Simulation summary

DFT-LDA run on Hf2TaNbGe2 in Immm finished: mean atomic volume = 17.4 Å3/atom
DFT-LDA run on As2KRbZn2 in P-3m1 finished: formation energy per atom = -0.45 eV/atom
DFT-LDA run on Br4Cs3Li in Pm-3m (remark: doubtful) finished: hole eff. mass (directional harmonic avg.) = 1.204 m_e
GGA-PBEsol run on Al2In5P7 in R3m (remark: without LO-TO splitting) finished: top zone-centre optical mode = 444 1/cm
HSE run on Al3Pd2Ru in P4/mmm finished: calculated energy band gap = 0.00 eV
HSE run on Cu6GeZn in P-6m2 finished: formation energy per atom = -0.05 eV/atom
r²SCAN run on S5Sc4Se in Pm finished: average distance from Se to its 3 nearest neighbors = 2.740 Å, average distance from S to its 3 nearest neighbors = 2.542 Å
r²SCAN run on white tin (tin) finished: cell parameter a = 5.865 Å, c-axis lattice parameter = 3.206 Å, density ρ = 7.150 g/cc, average nearest-neighbor distance = 3.040 Å, minimum first-shell distance around Sn = 3.040 Å, longest Sn–neighbour distance in the first coordination sphere = 3.206 Å [expt.: a = 5.832, c = 3.181 Å (body-centred tetragonal, 298 K), density = 7298 kg/m³ (β, white, 298 K)]
MACE-MPA-0 (machine-learned potential) run on TaCu2Al in P4mm finished: lowest zone-center optical phonon frequency (negative if imaginary) = 106.0 1/cm
r²SCAN run on Ti4LiCu in Cmmm, on the lattice of Zr4LiCu finished: average nearest-neighbor distance = 2.930 Å, mean distance between the Ti site and its first-shell neighbors = 3.078 Å
GGA-PBEsol run on AgCu2Sn2 in P-3m1 (remark: doubtful) finished: DOS within ~0.2 eV of EF = 0.377 states/eV per atom
r²SCAN run on CaSc2Se4 in I422 finished: mean atomic volume = 27.6 Å3/atom
SCAN run on NbNi2Ga in P4/mmm finished: formation energy per atom = -0.31 eV/atom
PET-OMat-S+D3(BJ) (machine-learned potential) run on Cu2Ga2Se3S in C2, at 4 GPa (remark: without LO-TO splitting) finished: top zone-centre optical mode = 354 1/cm
r²SCAN run on Bi2CdSi in I-42d, -2% uniaxial strain along [100] finished: mean atomic volume = 33.5 Å3/atom
PBEsol+D3 run on fluorine in Fmmm, at 3 GPa finished: calculated lowest direct bandgap = 1.965 eV